DFT results

We ran DFT-r2SCAN on an O vacancy near the interface of amorphous Al2O3 on ZnO(11-20) (3.5 Å into the amorphous Al2O3 from interface 2, at a site bonded to 3 Al) (remark: one site in one model; one charge is only metastable; not converged with the cell's size; the same calculation in HSE06 missed its lab check) and found that its defect transition level (+1/0) above E<sub>V</sub> of ZnO is 2.18 eV.